## In3B4P6As (R3m)
r2SCAN meta-GGA results
enthalpy of formation: 0.04 eV atom⁻¹

## TaMoRh6 (P-6m2)
MS1 results
enthalpy of formation: -0.46 eV atom⁻¹